{"formula": "gaseous Ru(CO)4(py)⁺", "case": "doublet, cation of: tetracarbonyl(pyridine)ruthenium", "xc": "ωB97X-D3(BJ)", "maximum bond angle θ(C-Ru-N) [°]": 168}